{"formula": "TlBiO3", "sg": "Pbcm", "case": "fixed TlVO3 cell", "xc": "SevenNet-l3i5 (machine-learned potential)", "lowest zone-centre optic mode frequency (negative when imaginary) [cm-1]": -148.6}